Q: What does PBE0-D3(BJ)/SMD//B3LYP-D4 with 12 explicit outer waters give for the aqueous equilibrium [Pb(NH3)5]²⁺ + NH3 ⇌ [Pb(NH3)6]²⁺ (remark: the same calculation in ωB97M-V/SMD missed its lab check; the method's mean absolute error on like measurements is 2.2 log units; a species often fell apart among outer waters)?
A: The log K for binding at 25 °C is -5.3.

Task: estimate the r2SCAN ΔSCF on HSE06 geometries result for an added N atom (bonded to 1 H at 1.01 Å, 1 O at 1.43 Å, 1 Zn at 1.94 Å and 1 In at 2.12 Å; 2.0 Å into the amorphous In3GaZn2O8 from the interface) at N on O's site with added H (charge +2; 1.6 Å into the amorphous In3GaZn2O8 from the interface) in a stack of a-HfO2/a-In3GaZn2O8 stack (remark: atoms' shifts narrowly missed their lab check; one small model of the interface; includes a wider rearrangement of the stack; a lower structure may be missing).
Answer: N 1s binding energy relative to the valence band maximum of amorphous In3GaZn2O8, calibrated to one measured peak 397.86 eV

Task: estimate the PBEsol (partly with r2SCAN force constants) + T-matrix and Boltzmann transport result for an O_Si center in elemental silicon (neutral, O relaxed off-center, resembling a vacancy-interstitial pair) (remark: the same calculation in r2SCAN missed its lab check; from a small supercell, whose images affect the defect strongly).
Answer: 300 K lattice thermal conductivity at a defect density of 1E17 cm-3 129 W/m-K, k_L (300 K, defect conc. 1e18 cm⁻³) 120 W/m-K, κ_ph (T = 300 K, n_def = 1 × 10¹⁹ cm⁻³) 90.2 W/m-K and lattice thermal conductivity at room temperature for a defect concentration of 1 × 10²⁰ cm⁻³ 40.7 W/m-K

Q: What does rev-vdW-DF2 give for Ti(NH3)F on N/Ti-terminated TiN(100) (remark: this method missed its lab check)?
A: The E_f (vs. Ti(s), HF(g), NH3(g), H2(g)) is -1.78 eV.